Calculated properties

Within r²SCAN+rVV10, one Al adatom on free-standing monolayer h-BN with a four-atom hole (one N and its three neighbours) whose 6 rim atoms are replaced by O (at its adsorption site) (remark: this method missed its lab check) is found to have a vertical distance from the sheet midplane of 1.98 Å.
Within PBEsol ΔSCF on r²SCAN+rVV10 geometries, a surface O atom (bonded to 2 Hf, and to C of the adsorbate; level with the adsorbate-free surface's top heavy atom) beside intact adsorbed acetic acid on pristine monoclinic HfO2(001) (adsorbed at an areal density of 0.95/nm²) (remark: its lab check passed, but had no case like this; the surface is metastable, as it has a lower form; at best metastable, as a reacted form is lower; a bond of the surface opens) is found to have an O 1s core-electron binding energy (CEBE) from the adsorbate-free substrate's vacuum level on a scale anchored to one measured line of 537.44 eV and an O 1s binding energy shift relative to the substrate peak of 1.25 eV.
Within HSE06 (partly with r²SCAN force constants) + T-matrix and Boltzmann transport, a Ta substitutional on In in c-indium(III) oxide (In site with C2 symmetry, charge state +2, free-carrier scattering neglected) (remark: the same calculation in r2SCAN missed its lab check on dopants that give free carriers; the defect's scattering is probably a little low) is found to have a κ_ph (T = 300 K, n_def = 1 × 10¹⁷ cm⁻³) of 12.8 W/(m K), a 300 K lattice thermal conductivity at a defect density of 1E18 cm-3 of 12.7 W/(m K), a k_L (300 K, defect conc. 1e19 cm⁻³) of 12.6 W/(m K), a lattice thermal conductivity at 300 K for a defect concentration of 1 × 10²⁰ cm⁻³ of 11.5 W/(m K) and a κ_ph (T = 300 K, n_def = 1 × 10²¹ cm⁻³) of 7.91 W/(m K).
Ag on Zr's site in monoclinic ZrO2 (P21/c) (in its lowest form at each charge) was studied in r²SCAN (remark: not checked against measurements), where its relaxation volume for q = -2, E_F at the VBM equals 6.5 Å^3 and its relaxation volume of the defect with charge -2, electron chemical potential at the CBM equals 6.3 Å^3.
An O atom (neighbours Ga at 1.80 Å (which has 3 O), In at 2.11 Å (5 O), In at 2.11 Å (5 O); 3.14 Å from the defect) at an O vacancy (charge +1; the missing O was bonded to 3 In and 1 Ga; nearest metals Ga at 1.9 Å, In at 2.3 Å, In at 2.5 Å, In at 2.8 Å and In at 3.5 Å) in amorphous oxide with a metal composition of In:Ga:Zn = 10:1:1 was studied in HSE06 on r²SCAN geometries (remark: not checked against measurements; a learned potential made the glass; this form is never the stable one in HSE06), where its isotropic hyperfine interaction constant of the ¹⁷O nucleus equals -42.3 MHz, its oxygen-17 principal hyperfine parameter A of smallest magnitude equals -34.9 MHz, its ¹⁷O hyperfine principal value (intermediate in magnitude) equals -35.4 MHz and its largest-magnitude principal value of the ¹⁷O hyperfine tensor equals -56.6 MHz.
a 3-layer stack of WSe2 in AbA BcB CaC stacking (sites lettered from the bottom, anions in capitals, doped by two symmetric gates, carriers at 300 K, atoms held fixed, steps are vacuum above minus below, each extrapolated to the plane midway between the outermost atoms) was studied in rev-vdW-DF2 with spin-orbit coupling (remark: the same calculation in r2SCAN+rVV10 missed its lab check), where its Δφ (3×10¹³ electrons/cm²) equals -29.5 mV.
the gas-phase ligand exchange Ir(acac)(cod) + AlH3 → IrH(cod) + AlH2(acac) (acac: acetylacetonate, cod: 1,5-cyclooctadiene) was studied in transition-state theory with Eckart tunneling on r²SCAN-D4//ωB97X-D3(BJ) (remark: not checked against measurements; in ωB97M-V at 300 °C it's limited by collisions, so only an upper bound; overstated, as the saddle lies below the reactants; the pair may be trapped as a complex), where its log₁₀ of the rate coefficient in cm³ molecule⁻¹ s⁻¹ at 100 °C in the high-pressure limit equals -9.4, its log₁₀ of the rate coefficient in cm³ molecule⁻¹ s⁻¹ at 200 °C in the high-pressure limit equals -9.3, its log₁₀ of the rate coefficient in cm³ molecule⁻¹ s⁻¹ at 300 °C in the high-pressure limit equals -9.3 and its log₁₀ of the rate coefficient in cm³ molecule⁻¹ s⁻¹ at 400 °C in the high-pressure limit equals -9.3.
HfCl4 adsorbed on a full inhibitor layer of butanethiol (bound by BuSH + OH* → C4H9S* + H2O; 5.6 per nm²) on Cu native-oxide surrogate, Cu2O(100) with 5.6 bridging OH per square nanometer (1.43 nm² supercell, gas pressure 10 Pa) was studied in transition-state theory on r²SCAN+rVV10 (remark: not checked against measurements; with estimated vibrations), where its log10 θ_mol,eq (fractional, non-reactive) at 250 °C equals -10.3.
Within PBE0-D3(BJ)/SMD//B3LYP-D4 with no outer waters, the aqueous conversion of [MoO2(C2H3O2)(C2H4O2)(OH)(H2O)] (distorted octahedral, singlet, ligand bound by 2 carboxyl O, protonated at carboxyl O) to [MoO2(C2H3O2)2] (octahedral, singlet, ligand bound by 4 carboxyl O) (balanced by liquid water; ligand, in any protonation state: acetate) (remark: not checked against measurements) is found to have a standard Gibbs energy change (ΔG°, 25 °C) of 5.0 kJ mol⁻¹.
the gas-phase reaction Al(CH3CH(CH2)CH3)2(MeCp) → Al(CH3CH(CH2)CH3)(CH3CHCH2)(MeCp) + CH3 was studied in optB88-vdW//PBE0-D3(BJ) (remark: not checked against measurements), where its Δ_rH(298 K) equals 305.4 kJ mol⁻¹.
Within rev-vdW-DF2, the reaction Ni(CH2CHCH2)(Cp)* → Ni(CH2CHCH2)* + (Cp)* on Ni/Si-terminated NiSi(111) precovered with 13.0 Si per nm² (periodic surface cell of 1.16 square nanometres) (remark: this method puts whole depositions too far uphill) is found to have a reaction energy for separately adsorbed reactants and products of -2.14 eV.
the gas-phase reaction RuO4 + SiH3OH → RuO3(OSiH3)(OH) (second reactant: a molecular model of a lone silanol, in its smallest model; surface modeled: silica) was studied in ωB97M-V//ωB97X-D3(BJ) (remark: not checked against measurements; a species has a lower, rearranged form), where its Δ_rH(298 K) equals 95.6 kJ mol⁻¹, its Gibbs free energy of the products relative to the reactants at 100 °C and 1 bar equals 155.5 kJ mol⁻¹, its Gibbs free energy of the products relative to the reactants at 200 °C and 1 bar equals 171.9 kJ mol⁻¹, its Gibbs free energy of the products relative to the reactants at 300 °C and 1 bar equals 188.2 kJ mol⁻¹ and its Gibbs free energy of the products relative to the reactants at 400 °C and 1 bar equals 204.4 kJ mol⁻¹.